{"formula": "monoclinic zirconium oxide (001) surface", "sg": "P21/c", "case": "10.6 Å thin film", "observed": "ZrO2 (phase not stated): electron affinity 2.5 eV", "xc": "PBE", "electron affinity (EA) [eV]": 3.22}